Computed values

formula	symmetry	theory	calculated electronic band gap [eV]
RhPt4Al3	Pbam	DFT-PBE	0.00